Formula, Space group, System, Method, Remark, Result
4H-SiC, P63mc, "B on C's site next to F on C's site, 4H polytype, charge +2, Cs symmetry, local vibrational mode: the 2nd highest of 2, in a phonon gap", DFT-r2SCAN, "its lab check passed, but had no case like this", harmonic vibrational frequency shift on substituting ¹⁰B for the defect's ¹¹B 5.6 cm^-1
beta-silicon nitride, No. 176, "boron-for-silicon substitution neighboring a hafnium-for-silicon substitution, charge 0, C1 but nearly Cs symmetry, local vibrational mode: the 3rd highest of 3, mostly of atoms other than the defect's B, in a phonon gap", DFT-r2SCAN, "its lab check passed, but had no case like this; may lie within the host's longitudinal optical band", harmonic vibrational frequency shift on substituting ¹⁰B for the defect's ¹¹B 1.4 cm^-1
alpha-Al2O3, R-3c, "Ge on Al's site next to interstitial H, charge -1, C3 symmetry, local vibrational mode: the highest of 2, mainly a stretch of Ge-H", DFT-r2SCAN, "rough, as the stretch pulls hard on its neighbours", Δω_harm (H→D at the defect) -741.5 cm^-1; ratio of harmonic wavenumbers before and after replacing the H atom in the defect with deuterium 1.406
gallium(III) nitride, -, "silicon-for-gallium substitution, charge +1, C3v symmetry, local vibrational mode: the highest of 5, 2-fold degenerate", DFT-r2SCAN, may lie within the host's longitudinal optical band, ²⁸Si→³⁰Si isotope shift of the harmonic frequency for the defect's Si atom -6.8 cm^-1
silicon, -, "platinum on a lattice site neighboring an oxygen interstitial defect, charge -1, Cs symmetry, local vibrational mode: the highest of 2, an asymmetric Si-O-Si stretch", DFT-r2SCAN, -, ν_harm(¹⁸O) − ν_harm(¹⁶O) for isotopic substitution of the defect O -51.3 cm^-1
low quartz (silicon dioxide), -, "carbon-for-silicon substitution neighboring a potassium interstitial defect, charge +1, C1 symmetry, local vibrational mode: the highest of 4", DFT-r2SCAN, "its lab check passed, but had no case like this; may depend on the cell's size and k-points; may lie within the host's longitudinal optical band", harmonic isotope shift ν(¹³C) − ν(¹²C) for substitution of the defect C atom -13.8 cm^-1
monoclinic hafnium dioxide, No. 14, "nitrogen interstitial defect neighboring a nitrogen interstitial defect, charge -1, Ci symmetry, local vibrational mode: the only one, mainly a stretch of N-N", DFT-r2SCAN, "its lab check passed, but had no case like this", harmonic isotopic shift on replacing both ¹⁴N atoms of the defect with ¹⁵N -68.7 cm^-1